compound  theory  minimum interfacial distance [angstrom]  dipole-induced potential shift at the interface [eV]
tetragonal Sr2ZnN2(110) covered by fcc gold(110), coincidence cell 4  r2SCAN+rVV10  2.14  2.30
silica(101) (I-42d) covered by hexagonal perovskite Ba5Nb4O15(0001)  r2SCAN+rVV10  2.73  -1.04